{"formula": "Pd3Au3Al2", "sg": "P-62m, no. 189", "xc": "DFT (r2SCAN)", "V/N [A^3/atom]": 15.7}